Computed values

| Formula | Symmetry | Theory | Theoretical E_g (with SOC) [eV] |
|---|---|---|---|
| Ni8CrGe7Te8O48 | P1 | r2SCAN+U | 1.15 |